Simulation summary

The (11-20) surface of AuIn2SnBi (P3m1) (6.8 Å film) was studied in r²SCAN+SOC, where its calculated E_gap equals 0.00 eV. Within DD-RSH-CAM, tetragonal Y2Ge2O7 is found to have a calculated E_gap of 7.72 eV. The (110) facet of Ba2GeO2Te2 (P21/m, monoclinic) (9.3 Å film) was studied in DFT-HSE06, where its calculated E_gap equals 1.69 eV. The (100) surface of ZrAu2Al2 (P4/nmm) (6.1 Å film) was studied in DFT-PBEsol, where its calculated E_gap equals 0.00 eV. Within DFT-HSE06, PtVMn4C2 (Immm, orthorhombic) is found to have a calculated E_gap of 0.00 eV. Within optB88-vdW, Al5N2PSbAs (Cm, monoclinic) is found to have a calculated E_gap of 0.00 eV. Ti2Au2AlIn (Amm2) was studied in DFT-HSE06, where its calculated E_gap equals 0.00 eV. Within HSE06+D3, a sheet of Bi2Sb2STe5 (P2/m) (1 layer) is found to have a calculated E_gap of 1.08 eV. A (10-11) slab of AgPt (about 9 Å thick ({20-21} on the underlying hexagonal axes), with Cu for the outermost Ag) was studied in DFT-HSE06, where its calculated E_gap equals 0.00 eV. Within DFT-HSE06, RuTiBa2O6 (Fm-3m, cubic) is found to have a calculated E_gap of 0.00 eV. Within HISS, the (100) facet of LaBaNO (Pca21, orthorhombic) (11.1 Å film) is found to have a calculated E_gap of 1.65 eV. Pt2Ta (Cmcm, orthorhombic) was studied in DFT-HSE06, where its calculated E_gap equals 0.00 eV. A (10-10) slab of RhAgRb2Cl6 (about 12 Å thick (on the ordered crystal's own axes), with Cs for the outermost Rb) was studied in HISS, where its calculated E_gap equals 3.70 eV. Within HSE06+D3, a sheet of NbTeSeI2 (C2/m) (2 layers) is found to have a calculated E_gap of 1.66 eV. The (0001) facet of ZnPd6La2 (P-3m1, trigonal) (11.7 Å film) was studied in DFT-HSE06, where its calculated E_gap equals 0.00 eV. The (11-20) facet of AlRuLa2O6 (R-3, rhombohedral) (5.5 Å film) was studied in DFT-r2SCAN, where its calculated E_gap equals 1.59 eV. The (100) facet of GaRb4I5 (I4, tetragonal) (11.2 Å film) was studied in DFT-r2SCAN, where its calculated E_gap equals 3.67 eV. The (10-11) surface of Ni6Zn8Ga (R-3) (11.1 Å film) was studied in r²SCAN+rVV10, where its calculated E_gap equals 0.00 eV. Within r²SCAN+rVV10, RuCoV2 (P4/mmm, tetragonal) is found to have a calculated E_gap of 0.00 eV. CrLaCl6 (Fm-3m, cubic) was studied in DFT-HSE06, where its calculated E_gap equals 3.26 eV. Within SOGGA11, Ba3SrAu8Al4Sn4 (I4mm) is found to have a calculated E_gap of 0.00 eV. Within DFT-HSE06, the (100) facet of AlZnNi4 (C2/m, monoclinic) (15.3 Å film) is found to have a calculated E_gap of 0.00 eV. The (001) facet of VZnO3 (P-1, triclinic) (5.0 Å film) was studied in MS1, where its calculated E_gap equals 1.36 eV. Na2TeI6 (R-3, rhombohedral) was studied in DFT (LDA), where its calculated E_gap equals 2.08 eV. Within DFT-r2SCAN, the (010) facet of Cr2MnAg2S6 (C2/m, monoclinic) (10.2 Å film) is found to have a calculated E_gap of 0.55 eV. Within DFT-HSE06, AuV4C2S (P-6m2, hexagonal) is found to have a calculated E_gap of 0.00 eV. SnInAg2Au (Fmm2, orthorhombic) was studied in DFT-HSE06, where its calculated E_gap equals 0.00 eV. Ti2HfC3 (I4/mmm, tetragonal) was studied in HSEsol, where its calculated E_gap equals 0.00 eV. The (001) facet of A15 Cr (10.7 Å film) was studied in DFT (LDA), where its calculated E_gap equals 0.00 eV. Experimentally, bulk Cr (bcc, Im-3m) has a band gap of 0 eV (a metal, no gap). RbScGaF7 (Amm2) was studied in DFT-HSE06, where its calculated E_gap equals 7.28 eV. Within DFT-r2SCAN, the (11-20) facet of Nb2Zr2C3 (R-3m, rhombohedral) (8.0 Å film) is found to have a calculated E_gap of 0.00 eV. WHg2TlF6 (Immm) was studied in OFR2, where its calculated E_gap equals 0.00 eV.